In2Ga2S3Se [Pm]; GGA-PBE; mean electron effective mass: 0.25 electron masses
La4CrWO12 [Amm2]; PBEsol+U (remark: doubtful); mean electron effective mass: 2.51 electron masses